First-principles data

NiTeO3 [Pnma]; HSE; average altermagnetic splitting ⟨ΔE⟩ from HSE06: 0.034 eV